Simulation summary

one Cs atom on free-standing graphene with a single C vacancy whose 3 rim atoms are replaced by N
functional: rev-vdW-DF2 on r²SCAN+rVV10 geometries
remark: not checked against measurements; assumes that the spin changes freely
energy barrier for passing through the monolayer from the landing site: 10.97 eV